At the HSE06 level, a neutral molybdenum-on-tungsten antisite in Ru$_{5}$Mo$_{2}$W in Fmm2 (32-atom supercell) shows a density of states within about 0.4 eV of the Fermi level of 0.613 states/eV per atom.
At the LDA level, TaZr$_{2}$HfSe$_{8}$ in P2/m shows a density of states within about 0.4 eV of the Fermi level of 0.325 states/eV per atom.
At the GGA-PBEsol level, VMoSr$_{4}$O$_{8}$ in Cmmm shows a density of states within about 0.4 eV of the Fermi level of 0.315 states/eV per atom, a spin polarisation near the Fermi level of 27.60 % and a largest spin moment on one atom of 0.815 μB.
According to GGA-PBEsol, the neutral nitrogen self-interstitial in Al$_{5}$N$_{4}$P in I$\bar{4}$m2 (50-atom supercell) has a density of states within about 0.4 eV of the Fermi level of 0.068 states/eV per atom.
According to r²SCAN, a neutral lanthanum-on-indium antisite (8-fold site) in In$_{3}$Zn$_{8}$La$_{3}$ in C2/m (28-atom supercell) has a density of states within about 0.4 eV of the Fermi level of 0.511 states/eV per atom.
According to AM05, a neutral In vacancy in Mg3Ni2In2 in R-3m (28-atom cell) has a density of states within about 0.4 eV of the Fermi level of 0.415 states/eV per atom.
At the HSE06 level, tungsten substituting for tantalum (15-fold site) in Ir$_{6}$Ta$_{7}$ in R$\bar{3}$m (1 out of 28) shows a density of states within about 0.4 eV of the Fermi level of 0.632 states/eV per atom.
According to r²SCAN, a neutral silicon-on-cobalt antisite in Co$_{4}$Hf$_{3}$Si$_{4}$ in Immm (33-atom supercell) has a density of states within about 0.4 eV of the Fermi level of 0.494 states/eV per atom.
At the optB86b-vdW level, a neutral rhodium-on-hafnium antisite in Al$_{3}$RhHf$_{2}$ in R$\bar{3}$m (24-atom supercell) shows a density of states within about 0.4 eV of the Fermi level of 0.661 states/eV per atom.
At the HSE06 level, Pt substituting for Ir (13-fold site) in Ti5MnIr6 in Immm (1 in 12) shows a density of states within about 0.4 eV of the Fermi level of 0.325 states/eV per atom, a spin polarisation near the Fermi level of 5.48 %, a net spin moment of the cell of 7.336 μB and a largest spin moment on one atom of 4.290 μB.
According to MVS, a neutral vacancy on the antimony sublattice (9-fold site) in Cu$_{6}$CaSb$_{4}$ in P3 (33-atom supercell) has a density of states within about 0.4 eV of the Fermi level of 0.351 states/eV per atom.
At the r²SCAN level, silver substituting for platinum (site 1 of 2) in Pt$_{3}$Fe in P4/mmm (1 out of 24) shows a density of states within about 0.4 eV of the Fermi level of 0.685 states/eV per atom, a net spin moment of the cell of 0.000 μB and a largest spin moment on one atom of 3.625 μB.
According to GGA-PBEsol, Pb$_{2}$SnCd$_{3}$As$_{3}$Sb$_{3}$ in Cm has a density of states within about 0.4 eV of the Fermi level of 0.175 states/eV per atom, a shear modulus (Hill average) of 14.20 GPa, a Young's modulus (Hill average) of 38.34 GPa, a highest zone-centre vibration of the computed cell of 212.9 cm⁻¹, an energy of mixing from CdSnAsSb and CdPbAsSb in the R3m structure of -0.710 meV/atom and a Poisson's ratio (Hill average) of 0.350.
According to v2-sregTM, the (11-20) surface of Sc2TeS in P63/mmc (9.5 Å film) has a density of states within about 0.4 eV of the Fermi level of 0.617 states/eV per atom.
At the AM05 level, vanadium substituting for titanium in δ′-Ti$_{2}$N in I4$_{1}$/amd (doped with 25% vanadium) shows a density of states within about 0.4 eV of the Fermi level of 0.564 states/eV per atom.
According to r²SCAN, a neutral In vacancy (9-fold site) in In5Ga2Sn4 in C2/m (33-atom cell) has a density of states within about 0.4 eV of the Fermi level of 0.448 states/eV per atom.
At the r²SCAN+SOC level, nickel substituting for silicon in Ir$_{3}$Ca$_{2}$Si in R$\bar{3}$m (1 out of 4) shows a density of states within about 0.4 eV of the Fermi level of 0.679 states/eV per atom.
According to GGA-PBEsol, AlB2-type VB$_{2}$ in P6/mmm has a density of states within about 0.4 eV of the Fermi level of 0.401 states/eV per atom.
According to r²SCAN+rVV10+SOC, a neutral vacancy on the platinum sublattice in PtV$_{3}$Hf$_{2}$ in R$\bar{3}$m (24-atom supercell) has a density of states within about 0.4 eV of the Fermi level of 0.979 states/eV per atom.
According to r²SCAN, Cu$_{5}$Ru in Pm has a density of states within about 0.4 eV of the Fermi level of 0.491 states/eV per atom, a shear modulus (Hill average) of 60.21 GPa, a Young's modulus (Hill average) of 162.9 GPa, a Poisson's ratio (Hill average) of 0.353, a longitudinal speed of sound in a polycrystal of 5.218 km/s and a transverse speed of sound in a polycrystal of 2.490 km/s.
According to r²SCAN+SOC, Ga$_{5}$ZnY in P4/mmm has a density of states within about 0.4 eV of the Fermi level of 0.324 states/eV per atom.
According to GGA-PBEsol, Ni$_{2}$La$_{2}$GeAs in Amm2 has a density of states within about 0.4 eV of the Fermi level of 0.720 states/eV per atom.
According to HSEsol, copper substituting for platinum in PtYMg$_{5}$ in Cmcm (1 out of 6) has a density of states within about 0.4 eV of the Fermi level of 0.403 states/eV per atom.
According to SCAN+rVV10, lutetium substituting for yttrium in Zn$_{2}$Au$_{4}$YMg in R$\bar{3}$m (1 out of 4) has a density of states within about 0.4 eV of the Fermi level of 0.339 states/eV per atom.